Calculated properties

orthorhombic ordered Ta0.6Nb0.4C (Immm, No. 71), +2.25% biaxial strain in the (010) plane
functional: r2SCAN
density of states within about 0.2 eV of the Fermi level: 0.344 states/eV per atom
energy relative to the unstrained cell: 27.14 meV/atom
mean in-plane stress, positive in tension: 16.14 GPa